Calculated properties

According to optB88-vdW, Sr$_{2}$Au$_{3}$Ag$_{4}$ in Fmmm, orthorhombic (+0.75% [001] uniaxial strain) has a density of states within about 0.2 eV of the Fermi level of 0.340 states/eV per atom. According to DFT (PBEsol), KLi3S2 in R-3m has a formation energy of -1.21 eV/atom. At the DFT (PBEsol) level, PtSiGe in I-4 shows a volume of 17.0 Å³/atom. At the DFT (r2SCAN) level, ordered MoReS$_{2.5}$Te$_{1.5}$ in P3m1, trigonal (remark: doubtful: it includes the strain energy of another functional's geometry) shows a formation energy of -0.39 eV/atom. According to DFT (PBEsol), NaMg$_{5}$ in P6/mmm, hexagonal (remark: without LO-TO splitting) has a highest zone-center phonon frequency of 309 cm-1. According to hybrid DFT (HSE06), BeCd$_{3}$Te$_{4}$ in I-42m, tetragonal (+1.12% [100]/[001] shear strain) has a calculated smallest direct gap of 1.988 eV, an energy relative to the unstrained cell of 0.323 meV/atom and a shear stress of 0.287 GPa. According to SCAN, spinel zinc gallate has a mean electron effective mass of 0.25 m_e. At the GLLB-SC level, C$_{28}$H$_{26}$Sn$_{2}$ in P-1, triclinic (remark: doubtful) shows a hole mass (harmonic mean over directions) of 5.125 m_e. At the DFT (PBEsol) level, SmAsO4 in I41/a shows a formation energy of -2.23 eV/atom. At the GFN1-xTB (tight binding) level, Cu$_{7}$Ag in Fm-3m, cubic (remark: without LO-TO splitting) shows a highest zone-center phonon frequency of 185 cm-1. According to hybrid DFT (HSE06), AcLaTl2Te3Se in C2/m (Cm order with 42% unlike pairs) has a volume of 38.2 Å³/atom. According to DFT (r2SCAN), BiMoN2 in R-3m has a calculated band gap of 0.00 eV. At the GFN1-xTB (tight binding) level, Zr$_{3}$Se in Cmcm, orthorhombic (+3% [010] uniaxial strain) shows a density of states within about 0.2 eV of the Fermi level of 3.273 states/eV per atom. At the MACE-MPA-0 (machine-learned potential) level, Mn$_{2}$Mo$_{2}$Cr$_{3}$Ru in Pmmm, orthorhombic shows a volume of 13.5 Å³/atom. According to r2SCAN+D3(BJ)-ATM+SOC, MgCdRh8Zn4Ge2 in I4/mmm has a volume of 13.8 Å³/atom. At the PET-MAD-S 1.6 (machine-learned potential) level, ordered Cs$_{0.5}$Rb$_{0.5}$MgBi in P4mm, tetragonal shows an elastic constant C44 of 9.02 GPa, a Poisson's ratio (Hill average) of 0.226, a longitudinal speed of sound in a polycrystal of 2.625 km/s, a transverse speed of sound in a polycrystal of 1.562 km/s and an elastic Debye temperature of 154.2 K.